HSEsol run on Ca3GaO [Pm-3m], +1.6% biaxial strain in the (001) plane finished: calculated VBM–CBM gap = 0.00 eV
hybrid DFT (HSE06) run on tetragonal V2Ni3 [I4/mmm] finished: calculated VBM–CBM gap = 0.00 eV
hybrid DFT (HSE06) run on trigonal MoTaC2 [P3m1] finished: calculated VBM–CBM gap = 0.00 eV
revTPSS run on Ga2SbP [I-42d] finished: calculated VBM–CBM gap = 0.94 eV
TASK run on MgCu2GeTe4 [I-42m], +1.5% biaxial strain in the (001) plane finished: calculated VBM–CBM gap = 0.57 eV
r2SCAN+rVV10 run on rhombohedral Cu2CrBr6 [R-3] finished: calculated VBM–CBM gap = 0.00 eV
HSEsol run on monoclinic Cu2ZnSnSeTe3 [Cm], biaxial ε∥ = +1%, (001) plane (remark: doubtful) finished: calculated VBM–CBM gap = 0.54 eV
PBE0 run on orthorhombic Ga3Al2P3Sb2 [Imm2], (001) in-plane biaxial strain of -3%, no out-of-plane cell relaxation finished: calculated VBM–CBM gap = 1.38 eV
DFT (LDA) run on hexagonal Zr2BTe [P6_3/mmc] finished: calculated VBM–CBM gap = 0.00 eV
HSE06+D3(BJ) run on triclinic CH2N4 [P1], under 4 GPa finished: calculated VBM–CBM gap = 6.37 eV
hybrid DFT (HSE06) run on orthorhombic Al3PAs2 [Imm2], (001) in-plane biaxial strain of +3%, no out-of-plane cell relaxation finished: calculated VBM–CBM gap = 2.07 eV
hybrid DFT (HSE06) run on hexagonal ZrC [P6/mmm] finished: calculated VBM–CBM gap = 0.00 eV